Calculated properties

transition-state theory on RPBE gives an isolated Hf adatom at a close-packed step edge of Ni(100) (remark: the same calculation in r2SCAN+rVV10 missed its lab check on barriers; the adatom is metastable, as it's lower once it enters or rearranges the surface) a rate per path of hopping along the step's foot (25 °C) of 2.6e+06 s⁻¹, a rate per path of hopping along the step's foot (100 °C) of 3.9e+07 s⁻¹, a rate per path of hopping along the step's foot (250 °C) of 8.6e+08 s⁻¹ and a rate per path of hopping along the step's foot (400 °C) of 4.8e+09 s⁻¹.
r2SCAN + T-matrix and Boltzmann transport predicts that Ir on the In site (Ir_In) in bixbyite In2O3 [Ia-3] (S6-symmetry In site, charge +1, N↑ − N↓ = 1, free carriers not scattering phonons, 1e20 cm⁻³ defects) (remark: this method missed its lab check on dopants that give free carriers; leaves out scattering by the defect's spin or reorientation) has a mean phonon-defect scattering rate from the mass change alone (0.5 THz) of 0.0073 ns⁻¹, a mean phonon-defect scattering rate from the mass change alone (1 THz) of 0.13 ns⁻¹, a mean phonon-defect scattering rate from the mass change alone (1.5 THz) of 0.87 ns⁻¹, a mean phonon-defect scattering rate from the mass change alone (2 THz) of 4.8 ns⁻¹, a mean phonon-defect scattering rate from the mass change alone (3 THz) of 33 ns⁻¹ and a mean phonon-defect scattering rate from the mass change alone (4 THz) of 26 ns⁻¹.
optB88-vdW on rev-vdW-DF2 geometries predicts that an ordered monolayer of the thiol C6H5F9S (R-SH → RS* + H*, R = 1H,1H,2H,2H-perfluorohexyl, H* on a surface anion) on (-111) face of bare monoclinic ZrO2 (molecular coverage 3.38 nm⁻², 3 per periodic cell) (remark: not checked against measurements; protons moved, so the layer isn't quite the equation's product) has a reaction energy per molecule (from the uncoated surface and the gas, negative if favourable) of -1.97 eV.
rev-vdW-DF2//r2SCAN+rVV10 gives the reaction O-H* + Hf(NMe2)4 → O-Hf(NMe2)3* + HNMe2 (first ligand exchange) on hydroxylated rutile SnO2(110) with 4.7 on-top OH and 4.7 bridging OH per square nanometre (surface cell area 1.29 nm²) (remark: r2SCAN+rVV10 missed its lab check on barriers; charge probably enters the slab's conduction band, so it's sensitive to the k-mesh and method; no saddle was found; sensitive to the slab's thickness) an overall barrier (largest rise from any state to a later one, desorption included) of 0.26 eV.
PW6B95-D3(BJ)//ωB97X-D3(BJ) gives the bimolecular gas-phase exchange Ta(C2H5)(CH3)3Cl + Zn(C2H5)2 → Ta(C2H5)2(CH3)3 + Zn(C2H5)Cl (remark: not checked against measurements; the saddle lies below the separated products) an activation enthalpy at 298 K (from separated reactants, singlet path) of 2.7 kJ/mol.
PBEsol on r2SCAN geometries predicts that the O primary knock-on atom (PKA) in indium gallium zinc oxide InGaZnO4 (Ga/Zn-ordered layered cell with b shortest and c longest, coordinated by 1 Ga and 3 In, 182-atom cell, 0 K, kick direction [-0.93 1 -0.13], 51° off the closest bond direction, missing the O atom 3.3 Å downrange by 0.7 Å, one MD trajectory at 20.6 eV recoil energy) (remark: not checked against measurements) has an energy stored in the relaxed damage of 5.44 eV.
ωB97M-V/SMD//B3LYP-D4 gives the aqueous cleavage of the Si-N bond of SiF3-NHSiH3 (a cluster model of silicon nitride) by HF2⁻ (6 further explicit waters, etchant at 1 mol/L, associative path) (remark: this method missed its lab check; in ωB97M-V/SMD it lies below a neighboring minimum, so is no barrier from that side; the vibrations don't confirm a saddle) a Gibbs energy of the first transition state relative to the separated reactants (Si-O forms, 25 °C) of 30.0 kJ/mol.
PBEsol at r2SCAN's lattice predicts that B on Si's site next to Si on Hf's site in HfSiO4 [I41/amd] (charge -1, Cs symmetry, local vibrational mode: the highest of 3, mostly of atoms other than the defect's B, in a phonon gap) (remark: its lab check passed, but had no case like this) has a harmonic wavenumber (96-site cell, one k-point) of 819 cm-1.
r2SCAN+rVV10 predicts that the reaction O-AlMe(OiPr)* + OH → O-Al(OH)(OiPr)* + Me (ligand's substitution by a radical; following O-H* + AlMe2(OiPr) → O-AlMe(OiPr)* + CH4; the grafted Al is bonded to one O and one OH of the surface) on α-cristobalite SiO2(101) with 4.9 single silanols per nm² (1.63 nm² cell) (remark: not checked against measurements; an electron probably moves on adsorption; the surface has already gained unpaired spins) has an adsorption energy before reaction (negative if bound) of -1.85 eV.
r²SCAN gives W on a lattice site (W_C) in cubic diamond (C) (total spin moment of 1 μB in the -1 charge state and 0 μB in the -2 charge state, with a metastable structure in the -1 charge state) (remark: such values missed their lab check) a relaxation energy (charge -1, from the geometry of charge -2) of 0.29 eV, a Huang Rhys factor (charge -1, from the geometry of charge -2) of 8.9, an effective phonon energy (charge -1, along the -1/-2 configuration coordinate) of 33 meV, a relaxation energy (charge -2, from the geometry of charge -1) of 0.35 eV, a Huang Rhys factor (charge -2, from the geometry of charge -1) of 10 and an effective phonon energy (charge -2, along the -1/-2 configuration coordinate) of 35 meV.
binary-encounter-Bethe (BEB) theory on G0W0 levels//ωB97X-D3(BJ) predicts that gaseous InF2Br (name: bromodifluoroindium) (remark: this method missed its lab check) has a peak total electron-impact ionization cross section of 9.83 Å².
r²SCAN predicts that an In atom (bonded to 5 O; 3.20 Å from the defect) at an O vacancy with one H 2.2 Å away (charge -1; as H on metal; the missing O was bonded to 2 In and 1 Zn; the metals nearest to the vacant site are In at 1.6 Å, In at 1.8 Å, Zn at 2.3 Å, In at 3.2 Å and In at 3.3 Å) in indium zinc oxide (amorphous, 1 In per 1 Zn) (remark: not checked against measurements; a learned potential made the glass; the structure isn't a minimum in HSE06; it may ionize in a larger cell; metals trap two of the electrons, and in HSE06 such forms are almost never as stable as charge +1; without the cell's charged background, about 0.2 eV higher per unit of positive charge; with the core hole its sign may differ) has an initial-state In 1s binding-energy shift (relative to its element's mean in the defect-free film) of 0.02 eV and an initial-state In 1s binding-energy shift (relative to the same atom without the defect) of -0.27 eV.
r2SCAN+rVV10 gives a single Co adatom at a type-A step edge (square microfacet) of Re(0001) (remark: functionals disagree on its spin) a distance to the nearest Re atom (at the step's foot) of 2.47 Å, a Bader charge (at the step's foot) of 0.03 e and a magnitude of its Hirshfeld spin moment (at the step's foot) of 1.88 μB.
HSE06 gives Tc on the Ti site (Tc_Ti) in rutile TiO2 (μ_tot(q = -2) = 3 μB, μ_tot(q = -3) = 4 μB) (remark: depends on the cell's size; from an extrapolated curve; such values missed their lab check) a relaxation energy (charge -2, from the geometry of charge -3) of 0.86 eV and a Huang Rhys factor (charge -2, from the geometry of charge -3) of 20.
rev-vdW-DF2 predicts that HI on Rh(111) in the presence of preadsorbed Cp (1.9 × 10¹⁴ cm⁻²) (1.57 nm² surface supercell) (remark: this method missed its lab check on clean surfaces; an adsorbed state may be short-lived; the clean surface was searched harder than the layer; the clean surface's cell may differ in width) has a change in adsorption energy from the clean surface (positive if weaker) of 0.13 eV.
r²SCAN predicts that the complex formed by vanadium on the Si site and Ga on the Si site in 4H-SiC [P6_3mc] (4H, charge 0, sites Si[4 C, 1.89–1.90 Å] and Si[4 C, 1.88–1.89 Å]) has a Bader charge of C (one atom 1.2 Å from the defect's centre) of -2.09 e, a Bader charge of C (mean over 2 atoms 2.5 Å from the defect's centre, the lower in value of 2 sorts there) of -2.55 e, a Bader charge of C (mean over 2 atoms 2.5 Å from the defect's centre, the higher in value of 2 sorts there) of -2.40 e, a Bader charge of Si (mean over 2 atoms 2.7 Å from the defect's centre) of 2.78 e, a Bader charge of C (one atom 3.3 Å from the defect's centre) of -2.40 e and a Bader charge of C (one atom 3.4 Å from the defect's centre) of -2.53 e.
HSE06 on r2SCAN geometries predicts that an O atom (bonded to 2 In, 1 Ga and 1 Zn; to 1 In, 1 Ga and 1 Zn without the defect; 2.88 Å from the defect) at an O vacancy (charge 0; the missing O was bonded to 1 In, 1 Ga and 2 Zn; nearest metals Ga at 1.6 Å, In at 1.6 Å, Zn at 2.7 Å, Zn at 2.9 Å and Ga at 3.1 Å) in amorphous InGaZnO_x (In/Ga/Zn molar ratio 1/1/2) (remark: such values missed their lab check; a learned potential made the glass) has a quadrupole coupling C_Q of ¹⁷O of 1.93 MHz.
r2SCAN+rVV10 gives H-terminated Si(100)-(2×1), one H per dimer atom, with 3.4 HF per nm² adsorbed (surface unit cell of 1.18 nm²) (remark: a rebuilt layer, which a real surface needn't reach; this method missed its lab check on level shifts) a highest occupied level of the slab's upper half (relative to vacuum) of -5.82 eV and a lowest unoccupied level of the slab's upper half (relative to vacuum) of -4.23 eV.
r²SCAN gives near-interfacial V_O with a neighboring 2 O → 2 N substitution in the a-SiO2/a-InGaZnO4 stack (model 2) (distance from interface 2 into the amorphous InGaZnO4: 0.5 Å) (remark: one site in one model; the glass itself may hold the carrier; involves a charge at which two N have bonded as N2 or its anion; the defect moves or rebonds away from this site; includes a wider rearrangement of the stack; an unsure charge correction; the same calculation in HSE06 missed its lab check) a transition level above valence band of amorphous InGaZnO4 (+5/0) of 0.88 eV.
r²SCAN gives AlAs (F-43m) at a substitutional Te doping level of 3.4×10²⁰ cm⁻³ (As-site dopant fraction x = 1.56%) (periodic dopants in the neutral charge state, lattice vectors of the r2SCAN-relaxed undoped host, spin-orbit effects omitted) (remark: not checked against measurements) a computed band gap of the undoped host of 1.808 eV.
optB88-vdW//rev-vdW-DF2 gives Ta(CH3)3Cl2 adsorbed on Si-terminated TaSi2(10-12) precovered with 17.7 Ta per nm² (1.53 nm² cell) (remark: the same calculation in rev-vdW-DF2 missed its lab check on clean surfaces; the surface itself rearranges; it may split as it lands; the layer has a lower arrangement that the search missed) an adsorption energy (negative if bound) of -5.05 eV and a change in adsorption energy from the clean surface (positive if weaker) of -3.96 eV.
rev-vdW-DF2 gives atomic Cl adsorbed on Si-terminated tetragonal WSi2(112) precovered with 12.1 Si per nm² (1.24 nm² cell) (remark: the surface itself rearranges) a shortest bond from adsorbate Cl to surface Si of 2.11 Å.
LC-ωPBE-D3(BJ)/SMD//B3LYP-D4 gives the Si–H bond-breaking reaction of the model silicon cluster Si(SiH3)3-H with OH⁻ in water (extra explicit waters: 4, etchant: 1 M, mechanism: associative) (remark: this method missed its lab check) a Gibbs energy of the reactant complex relative to the separated reactants (25 °C) of 27.7 kJ/mol, a Gibbs energy of the first transition state relative to the separated reactants (Si-O forms, 25 °C) of 56.7 kJ/mol, a Gibbs energy of the intermediate relative to the separated reactants (adduct, 25 °C) of 46.2 kJ/mol, a Gibbs energy of the second transition state relative to the separated reactants (Si-H breaks and H transfer, 25 °C) of 78.5 kJ/mol and a Gibbs energy of the product complex relative to the separated reactants (25 °C) of -44.8 kJ/mol.
PBE0-D3(BJ) on r2SCAN+rVV10 geometries predicts that the reaction Al-O + NH3 → Al-NH2 + H-O of one molecule with one Al-O bond in non-crystalline Al3O3N (cleavage of one typical 1.86 Å bond between the attacked Al (bonded to 5 O, 1 N) and O (bonded to 3 Al, at 129° and 140° to the cleaved bond)) (remark: the same calculation in r2SCAN+rVV10 missed its lab check on reaction energies; a learned potential made the glass; other bonds change too; the search is unsure in glasses with a metal; includes a lasting rearrangement of the glass) has a reaction energy (from the free gas and the empty glass, negative if favourable) of 2.17 eV.
HSE06 gives a vacancy–Hf defect pair (V_Al–Hf_Al) in θ-Al2O3 (charge 0, spin 1, on the Al site with 4 O at a mean 1.77 Å and the Al site with 4 O at a mean 1.77 Å, about Cs symmetry, nucleus: Hf with 6 O at 1.83 to 2.28 Å, part of the defect, 3.36 Å from the atom with the most spin) (remark: the ground state is unsure) a net spin on the atom (in its Voronoi cell) of 0.000 electrons.
r2SCAN+rVV10 gives a free-standing (101) film of 6 cation layers cut from tetragonal (P42/nmc) Hf0.5Zr0.5O2 (indexed on a 3.6 × 3.6 × 5.2 Å cell, Hf and Zr in alternate planes, with 2 H2O taken up on each face, doped with 1 Ti for Hf per 45 Å² cell, dopants in the outermost cation layer at the face with the higher vacuum level before doping) (remark: not checked against measurements; sensitive to the arrangement of H; the k-mesh can miss a band edge) an ionisation energy (face with the higher vacuum level before doping) of 6.86 eV, an ionisation energy (face with the lower vacuum level before doping) of 6.66 eV, an electron affinity (face with the higher vacuum level before doping) of 3.06 eV, an electron affinity (face with the lower vacuum level before doping) of 2.86 eV and a computed band gap (counting any surface states) of 3.8 eV.
LC-ωPBE gives a Si dangling bond backed by O_2Ge in the interface region of SiO2 on the Ge(001) substrate (1.1 Å into the amorphous SiO2 from interface 2, total charge 0, reaction: Si• + HCl → Si-Cl + H) (remark: one path at one site in one model; the products have a lower arrangement; not checked against measurements) a reverse barrier of 0.28 eV and a reaction energy (final less initial state) of -0.09 eV.
PBEsol on rescaled r2SCAN geometries gives a free-standing 0.76 nm thick (10-10) film of Ti [P63/mmc] (6 atomic layers, both faces Ti-terminated and cut 0.85 Å above the next layer, 300 K, current along [1-210]) (remark: not checked against measurements; a lower magnetic state may have been missed; the relaxation wasn't fully converged; functionals differ widely on its moments) a ballistic conductance per width of 10.3 G₀/nm, a ballistic conductance per cross-sectional area of 1.06 ×10¹⁵ S/m², a ratio to the bulk's ballistic conductance per area of 1.63, a ratio to the bulk's conductivity (at the same constant relaxation time) of 1.23 and a share of the ballistic conductance in the majority spin channel of 54 %.
PBEsol on r2SCAN geometries predicts that interstitial Mo (Mo_i) in niobium boride NbB2 [P6/mmm] (remark: not checked against measurements; it pushes an atom of B off its site) has a solution energy (against bulk Mo) of 9.88 eV.
binary-encounter-Bethe (BEB) theory on G0W0 levels//ωB97X-D3(BJ) gives gaseous Si(NH2)(OMe)2 (name: amidodimethoxosilicon) (remark: not checked against measurements) a total electron-impact ionization cross section at 50 eV of 14.3 Å², a total electron-impact ionization cross section at 70 eV of 15.4 Å², a total electron-impact ionization cross section at 100 eV of 15.2 Å², a total electron-impact ionization cross section at 200 eV of 12.3 Å², a total electron-impact ionization cross section at 500 eV of 7.33 Å² and a total electron-impact ionization cross section at 1000 eV of 4.47 Å².
transition-state theory on r2SCAN+rVV10 predicts that a single Nb adatom at an A step (with a square microfacet) of Al(111) (remark: this method missed its lab check on barriers; the adatom is metastable, as it's lower once it enters or rearranges the surface; functionals disagree on its spin) has a rate per path of descending the step by a hop (25 °C) of 4e-05 s⁻¹, a rate per path of descending the step by a hop (100 °C) of 0.12 s⁻¹, a rate per path of descending the step by a hop (250 °C) of 1100 s⁻¹ and a rate per path of descending the step by a hop (400 °C) of 170000 s⁻¹.
LAK on r2SCAN geometries predicts that Al_Zn-doped cubic ZnS (F-43m) at 6.25% Zn-site occupancy (1.6×10^21 cm^-3) (periodic dopants in the neutral charge state, lattice vectors of the r2SCAN-relaxed undoped host, spin-orbit effects omitted) (remark: the same calculation in HSE06 missed its lab check) has a rise of the absorption edge (undoped host with as many electrons in rigid bands) of 1.226 eV, an optical effective mass (undoped host with as many electrons in rigid bands) of 0.516 m_e and a unscreened plasma energy (undoped host with as many electrons in rigid bands) of 2.07 eV.